Calculations on the gas-phase reaction Al(CH3)Cl2 → AlCl + CH3Cl with PBE0-D3(BJ) yield a magnitude of the imaginary vibrational wavenumber at the saddle point of 766 1/cm, a r(Al···Cl) of the scissile bond in the transition structure of 2.302 Å, a r(Al···C) of the scissile bond in the transition structure of 2.714 Å and a C–Cl distance in the transition state, forming bond of 2.255 Å. With transition-state theory on r2SCAN+rVV10, we obtain for the reaction O-H* + ZrCp(NMe2)3 → O-Zr(NMe2)3* + CpH (ZrCp(NMe2)3 = (cyclopentadienyl)tris(dimethylamido)zirconium) on non-crystalline SiO2 with 4.1 surface OH groups per square nanometer (1.45 nm² cell, gas at 10 Pa) (remark: this method missed its lab check on sticking probabilities; a lower path may exist; includes a surface proton's move; one patch of a glass that a learned potential made; the saddle may be that of another motion; the slab has a lower form; with estimated vibrations) a log10(net TOF / s⁻¹) at 150 °C, without competing reactions of -7.7, a log10(net TOF / s⁻¹) at 250 °C, without competing reactions of -7.6, a log10(net TOF / s⁻¹) at 350 °C, without competing reactions of -7.5 and a log10(net TOF / s⁻¹) at 450 °C, without competing reactions of -7.4. With r2SCAN+rVV10//rev-vdW-DF2, we obtain for surface decomposition of SiI2N(CH3)2* to SiIN(CH3)2* + I* on the Si termination of tetragonal-phase WSi2(112) (remark: the same calculation in rev-vdW-DF2 missed its lab check) an activation energy from the adsorbed reactant of 0.06 eV. With rev-vdW-DF2, we obtain for CF3COOH on an initially clean (110) surface of NiAl (coverage 1.08 per nm², intact) (remark: the same calculation in r2SCAN+rVV10 missed its lab check) an adsorbate binding energy E_b (more negative = stronger binding) of -1.19 eV. With LAK ΔSCF on r2SCAN geometries, we obtain for a Zn atom (neighbours O at 1.95, 2.03, 2.03 and 2.06 Å; nearest metal In at 2.97 Å; 3.75 Å from the defect) at an O vacancy (charge +2; the missing O was bonded to 4 In; nearest metals In at 1.8 Å, In at 2.2 Å, In at 2.2 Å, In at 2.8 Å and In at 3.6 Å) in a-InGaZnO (In:Ga:Zn = 5:1:6) (remark: not checked against measurements; a learned potential made the glass; includes a lasting rearrangement of the glass; without the cell's charged background, about 0.2 eV higher per unit of positive charge) a XPS chemical shift ΔE_b of the Zn 2p level relative to its mean in the defect-free film of 0.60 eV. With r2SCAN+rVV10, we obtain for the reaction O-H* + Hf(NMe2)4 → O-Hf(NMe2)3* + HNMe2 (Hf(NMe2)4 = tetrakis(dimethylamido)hafnium) at a full inhibitor layer of aniline (bound by aniline + OH* → C6H6N* + H2O; 2.3 per nm²), less one molecule per cell, on hydroxylated m-ZrO2(-111) slab carrying 4.5 bridging OH per nm² (1.33 nm² cell) (remark: not checked against measurements; other bonds change too) a transition-state level, with the zero of energy at the separated reactants of -2.07 eV, an E_TS(inhibited) − E_TS(uninhibited), each at its best site of 0.40 eV, a reaction energy from the separated reactants to the adsorbed products of -2.09 eV and a reaction energy between isolated reactants and isolated products of -2.31 eV. With LAK on r2SCAN geometries, we obtain for an O atom (bonded to 1 Ga and 2 Zn; 3.63 Å from the defect) at interstitial H (charge -1; as a hydroxyl; nearest metals Zn at 2.5 Å, Zn at 2.6 Å, In at 2.7 Å, In at 2.8 Å and Zn at 2.9 Å) in a-InGaZnO (In:Ga:Zn = 1:1:4) (remark: such values missed their lab check; a learned potential made the glass; it may ionize in a larger cell; metals trap two of the electrons, and in HSE06 such forms are almost never as stable as charge +1) a ¹⁷O NMR quadrupolar coupling parameter C_Q of 3.36 MHz. Calculations on the short-circuited Mo(110)/Pca2_1-Hf0.5Zr0.5O2(001)/Mo(110) heterostructure (8 cation planes thick, ordered alloy, bcc Mo strained to fit the film, abrupt single-domain model, polarization counted from cubic fluorite, with 1/2 H added for each outermost cation at its top interface, polarized away from the top interface) with PBEsol on r2SCAN+rVV10 geometries (remark: the same calculation in HSE06 missed its lab check) yield a φ_Bn at the interface where P points from the electrode into the film of 1.33 eV, a φ_Bn at the interface where P points from the film into the electrode of 1.17 eV, a hole barrier Φ_h at the interface with negative bound polarization charge of 2.71 eV and a p-type Schottky barrier with polarisation pointing towards the interface of 2.87 eV. With r2SCAN+rVV10, we obtain for the reaction Si-N + HBr → Si-Br + H-N of one molecule with one Si-N bond in amorphous SiCN:H dielectric whose H atomic fraction is 39% (represented by Si36N22C28H54) (at one 1.79 Å bond picked for a low product, with the attacked Si bonded to 4 N, and the leaving N to 3 Si at angles of 112° and 127° to the bond) (remark: barely checked against measurements; the glass is a bond-switching model; probably about 0.2 eV too low, to judge by coupled cluster on molecules) a reaction barrier measured from the free molecule and the empty glass of 3.59 eV and a reaction barrier measured from the molecule's most stable state beside the bond of 3.97 eV. Calculations on a surface Cu atom (bonded to 9 Cu, and to N of the adsorbate; 0.1 Å above the adsorbate-free surface's top heavy atom; one of 2 alike) beside intact adsorbed Me2NNH2 on bare Cu(111) slab (coverage 1.14 per nm²) with PBEsol ΔSCF on r2SCAN+rVV10 geometries (remark: its lab check passed, but had no case like this) yield a Cu 2p3/2 BE (vs. E_F, one-point calibration to experiment) of 932.50 eV and a Cu 2p3/2 BE shift from the substrate signal of -0.31 eV. Calculations on the gas-phase reaction PH2F → PH2 + F with a collision-limit estimate on r2SCAN-D4//PBE0-D3(BJ) (remark: not checked against measurements) yield a common logarithm of an upper bound on the high-pressure-limit rate constant in s⁻¹ at 200 °C of -32.9, a common logarithm of an upper bound on the high-pressure-limit rate constant in s⁻¹ at 300 °C of -24.2 and a common logarithm of an upper bound on the high-pressure-limit rate constant in s⁻¹ at 400 °C of -18.1. With B2GP-PLYP-D3(BJ)//ωB97X-D3(BJ), we obtain for cleavage of the ClF3–F bond in gas-phase ClF4 (remark: not checked against measurements) a bond dissociation energy at 0 K of 0.46 eV.